Computed values

crystal & case & method & remark & result \\
\hline
the reaction Rh(acac)(cod)* → Rh(cyclo[CH2CH2CHCHCH2CHCHCH])(acac)* + H* on Rh(211) precovered with 11.2 B per nm² & 1.78 nm² cell, acac: acetylacetonate, cod: 1,5-cyclooctadiene & harmonic transition-state theory on r2SCAN+rVV10//rev-vdW-DF2 & the same calculation in rev-vdW-DF2 missed its lab check on clean surfaces' barriers; the barrier may be far too high, as the path may not begin at the reactant's lowest pose; the slab's lower magnetic state isn't used; may be too fast, as any rise to the separated fragments isn't counted & log10 of the reactive sticking probability at 300 °C 0.0 \\
amorphous Ga-Zn mixed oxide with a molar Ga-to-Zn ratio of 2:1 & O atom (neighbours Ga at 1.80 Å (which has 4 O), Zn at 1.92 Å (4 O), Zn at 1.93 Å (5 O)), quenched sample no. 2, free of defects, convolved with a 1 eV broadening function, energies calibrated on the observed peak of ZnO & LAK with a full core hole on r2SCAN geometries & such values missed their lab check; a learned potential made the glass & oxygen K-edge XAS onset (0.25 Mb cross-section threshold) 532.06 eV; E$_{centroid}$ (O K-edge XAS, 528–548 eV) 538.52 eV; photon energy of the 1st of 2 absorption maxima at the oxygen K edge 537.2 eV; O K-edge photoabsorption peak location (no. 2 of 2) 546.5 eV \\
In-Ga-Zn oxide (amorphous, 3:2:1 metal atomic ratio) & O atom (bonded to 1 In, 1 Ga and 1 Zn; 3.50 Å from the defect) at an O vacancy (charge +2; the missing O was bonded to 1 In and 2 Ga; nearest metals Ga at 1.9 Å, Ga at 2.1 Å, In at 2.1 Å, In at 3.3 Å and Ga at 3.5 Å) & r2SCAN & not checked against measurements; a learned potential made the glass; includes a lasting rearrangement of the glass; without the cell's charged background, about 0.2 eV higher per unit of positive charge; with the core hole its sign may differ & initial-state chemical shift of the O 1s binding energy from its mean in the defect-free film -0.12 eV; initial-state chemical shift of the O 1s XPS binding energy from the same atom's defect-free value 0.08 eV \\
Mn_6 cluster adsorbed on Ti(0001) & not reacted with the substrate & PBEsol & the same calculation in r2SCAN+rVV10 missed its lab check; includes a change of the slab's own moment; the program warned about an electronic state; the slab's magnetism may be an artefact; its magnetic state differs between methods & E(heaped or upright) − E(flat-lying) 0.65 eV \\